{"formula": "trigonal MgMoF6", "sg": "P-31c, no. 163", "xc": "r²SCAN", "formation energy [eV/atom]": -3.12}
{"formula": "Ru4CuAl5", "sg": "P4/mmm", "case": "-1.5% uniaxial strain along [100]", "xc": "GGA-PBEsol", "average DOS within approximately ±0.2 eV of the Fermi level [states/eV per atom]": 0.609, "strain-induced change in total energy [meV atom⁻¹]": 1.962, "uniaxial normal stress (compression negative) [GPa]": -3.110}